Calculated properties

AlCu2Ca in R-3m, #166 by phonons alone in r2SCAN, at 300 K => electron λ_mfp (300 K, r2SCAN, any SOC correction applied) 16.5 nm, resistivity due to electron-phonon scattering at 300 K 6.60 micro-ohm cm
ZrTi4Mo in P-3m1 by r²SCAN => total magnetic moment per atom 0.00 μB per atom